With HSE06, we obtain for NbNiPt (Pmmm, #47) (periodic 1/1 multilayer) a calculated VBM–CBM gap of 0.00 eV.
With MS-B86bl, we obtain for TiPt2S6 (R-3, #148) a calculated VBM–CBM gap of 1.21 eV.
With MEAM (force field), we obtain for CoNi (P4/nmm) (2 + 2 superlattice) a V/N of 11.0 Å^3/atom.
With rVV10, we obtain for a sheet of Ni3GeTe2 (two layers, turned 180°, Te over Ge) an E_vac − EF of 4.44 eV.
Calculations on MnCoFe2Al8 (P4/mmm, #123) (periodic 1/1 multilayer) with PET-OMat-S (machine-learned potential) yield a bulk modulus of 136 GPa.
With BEEF-vdW, we obtain for MnFeAl4 (P4/mmm, #123) an E_form of -0.31 eV atom⁻¹.
Calculations on TaNbS (P21/m, #11) (periodic 2/2 multilayer) with r2SCAN+D3(BJ) yield a V/N of 16.8 Å^3/atom.
With SevenNet-0 (machine-learned potential), we obtain for CaPb2Se3 (Immm) a GH of 21.85 GPa, a VRH Young's modulus of 56.33 GPa, a Γ-point frequency of the computational cell's topmost phonon branch of 158.8 cm-1, a Poisson's ratio (Hill) of 0.289, a vL (polycrystal) of 3.339 km s⁻¹ and a vt (polycrystal) of 1.819 km s⁻¹.
Calculations on FeReAu2Ga4 (P2/m, #10) (periodic 2/2 multilayer) with HSE06 yield a magnetic moment of 0.27 μB per atom.
With PBEsol, we obtain for LaCmBr3Cl3 (P-6, #174) (periodic 1/1 multilayer) a harmonic average of the effective mass of holes over crystal directions of 1.661 m0 and a maximum local spin moment of 6.729 μB.
Calculations on Hf2Zr2C (P4/mmm) (1 + 1 superlattice) with r²SCAN yield a calculated VBM–CBM gap of 0.00 eV.
Calculations on Hf4ZrTiN2 (Cmmm, #65) (periodic 1/1 multilayer) with PBEsol yield a calculated VBM–CBM gap of 0.00 eV.